Simulation summary

Within CCSD(T)//ωB97X-D3(BJ), the gas-phase dissociative electron attachment e⁻ + ScCl2(NEtMe) → ScCl2⁻ + NEtMe (remark: not checked against measurements; spin-contaminated) is found to have a thermochemical threshold energy at 0 K of 2.54 eV.
An In atom (bonded to 5 O; 2.68 Å from the defect) at interstitial H (charge +1; as a hydroxyl; nearest metals In at 2.7 Å, In at 2.7 Å, In at 2.8 Å, Ga at 3.1 Å and In at 3.5 Å) in indium gallium oxide (amorphous, 3 In per 1 Ga) was studied in HSE06 on r²SCAN geometries (remark: such values missed their lab check, which had only other elements; a learned potential made the glass), where its quadrupole coupling C_Q of ¹¹⁵In equals 128 MHz.
Within LC-ωPBE-D3(BJ)/SMD//B3LYP-D4, the aqueous cleavage of the Sc-O bond of ScF2(H2O)-OSc(OH)2(H2O) (a cluster model of Sc2O3) by HF (3 further explicit waters, etchant at 1 mol/L, a path on which the metal first binds the new group) (remark: this method missed its lab check; the metal has fewer neighbors than in many solids, so may react far more easily than its film; the metal may hold too few waters; ωB97M-V's barriers on metals are below measured ones; forms with a further bridge, which can be much lower, were left out) is found to have a Gibbs energy barrier at 25 °C (largest rise from the reactants or any minimum reached first) of 42.3 kJ/mol and a log10 of the Eyring rate per bond in s⁻¹ (25 °C, 1 mol/L of etchant) of 5.4.
Within HSE06 ΔSCF on r²SCAN+rVV10 geometries, an O atom (bonded to C, and to Hf of the surface; one of 2 alike) of intact adsorbed Mo(CO)6 on monoclinic HfO2(001) after fluorination, with 7.6 F atoms/nm² in bridge sites (adsorbed at a surface density of 0.95 × 10¹⁴ per cm²) (remark: not checked against measurements; one of several forms of this termination; the surface is metastable, as it has a lower form) is found to have a core-level O 1s binding-energy shift (relative to O bonded to C in gaseous hexacarbonylmolybdenum) of 0.12 eV.
Within r²SCAN+rVV10, a single C atom on free-standing single-layer 1H-WSe2 with a monovacancy in the upper Se plane (activated complex for permeation) (remark: bonds of the sheet break open) is found to have a deformation energy of the sheet of 3.30 eV and a net spin moment of 0.00 μB.
Within harmonic transition-state theory on RPBE//rev-vdW-DF2, C2H5(ads) → CH3(ads) + CH2(ads) on η2-phase CuAl(001), Al/Cu-terminated, Miller indices referred to axes b < c < a is found to have a log10 of the forward rate constant in s⁻¹ (200 °C) of -12.0, a log10 of the forward rate constant in s⁻¹ (300 °C) of -7.6, a log10 of the forward rate constant in s⁻¹ (400 °C) of -4.5 and a log10 of the backward rate constant in s⁻¹ (300 °C, per site at unit coverages) of -7.9.
Within HSE06 (relaxed in HSE06), a-Sn-Zn-O (Sn:Zn = 2:1) containing an H_i defect (site-averaged value) (remark: a learned potential made the glass; not checked against measurements) is found to have a lowest single-hop barrier (charge +1, the proton moves to another O) of 0.62 eV.
Within HSE06 hybrid DFT, an As vacancy near the interface of Al2O3 on As-terminated In0.5Ga0.5As(001) (distance into In0.5Ga0.5As from interface 1 of 3.8 Å, interface 1 being the upper (001) face of In0.5Ga0.5As with As termination, against Al2O3, neighbours 2 Ga + 2 In) (remark: one site in one model) is found to have a net spin moment (charge state +3) of 0.00 μB and a shortest distance across the vacancy, Ga-In (charge state +3) of 4.95 Å.
Within r²SCAN with semicore states, an O atom (bonded to 2 In and 2 Zn at 1.96 to 2.47 Å) in indium zinc oxide (amorphous, 1 In per 3 Zn) (melt-quench model no. 7, without defects) (remark: such values missed their lab check; a learned potential made the glass; the sign means little, as η is near 1) is found to have a quadrupole coupling C_Q of ¹⁷O of 1.64 MHz.
Within r²SCAN ΔSCF on r²SCAN+rVV10 geometries, a surface Ti atom (bonded to 4 O, and to 2 F of the adsorbate; 1.6 Å below the adsorbate-free surface's top heavy atom) beside reacted NF3 (split into NO (with O from the slab, with no bond to the surface) and 3 × F (on Ti)) on surface-hydroxylated anatase TiO2(001) (4.7 OH_t/nm²) (adsorbed at a surface density of 0.78 × 10¹⁴ per cm²) (remark: its lab check passed, but had no case like this; the real surface's full reconstruction is left out; its calibration, in a metal, may not carry over; other products may be lower; less sure for a transition metal in a compound) is found to have a core-level Ti 2p3/2 binding energy (from the vacuum level of the adsorbate-free surface, calibrated to one measured line) of 463.65 eV.
Within r²SCAN+rVV10, polar orthorhombic (Pca21) HfO2 with Nd on 6.25% of the cation sites and compensating vacancies on 1.56% of the O sites ((111) film at 0% biaxial strain, one quasi-random Hf30Nd2O63 cell, uniform polarization reversal with the polar and spacer layers swapping roles) (remark: 4f levels left out) is found to have a volume per cation site (at the transition state) of 33.64 Å³ and a theoretical band gap (at the transition state) of 4.20 eV.
Within DFT (PBEsol), the band of the Mo-O stretch of O bonded to Mo (one mode per cell) at the reacting site after the step MoOCl4 → MoOCl3* + Cl* on bare (110)-oriented Mo (in-plane cell area of 1.1 nm²) (remark: not checked against measurements; the product may have lower forms) is found to have an infrared intensity (per cell, field normal to the surface) of 59 km/mol.
A Ga atom (bonded to 4 O; to 5 O without the defect; 2.50 Å from the defect) at an O vacancy (charge +2; the missing O was bonded to 1 In and 2 Ga; nearest metals In at 1.9 Å, Ga at 2.5 Å, Ga at 2.6 Å, Ga at 3.0 Å and Ga at 3.3 Å) in amorphous In-Ga-Zn oxide (In:Ga:Zn = 2:3:1) was studied in HSE06 on r²SCAN geometries (remark: such values missed their lab check; a learned potential made the glass), where its quadrupole coupling C_Q of ⁷¹Ga equals 18.3 MHz.
Within PW6B95-D3(BJ)//ωB97X-D3(BJ), the gas-phase reaction CoCl2 + HN(CH3)2 → Co(N(CH3)2)Cl + HCl (remark: the same calculation in ωB97M-V missed its lab check on transition metals' reaction enthalpies) is found to have a reaction enthalpy at 298 K of 78.2 kJ/mol.
Within rev-vdW-DF2//r²SCAN+rVV10, the reaction F* + SiMe3* → SiMe3F (ligand's removal by a reducing agent's fragment; following SiMe3F → SiMe3* + F*; the grafted Si is bonded to three Co of the surface) on Co(0001) surface, no adsorbates or surface termination groups (A = 0.84 nm² per surface cell) (remark: not checked against measurements; a lower path may exist; its electronic state is in doubt) is found to have a reverse barrier (from the adsorbed products) of 1.32 eV.
Within r²SCAN molecular dynamics, the recoil ejection of CuCl from the surface of Cl/Cu(110) at a coverage of 8.4 atoms/nm² (CuCl incl. shared ligands, outward surface-normal recoil of 5.587 eV (one trajectory), 7 Cu-Cu, 1 Cu-Cl, 2 Cl-Cu surface bonds, Cu 1.82 Å below the top atom, 0.72 nm² cell, 0 K) is found to have a gain in potential energy (at 141.97 fs) of 3.05 eV, a gain in potential energy (at 167.93 fs) of 3.37 eV, a gain in potential energy (at 203.66 fs) of 3.85 eV and a gain in potential energy (at 243.84 fs) of 3.92 eV.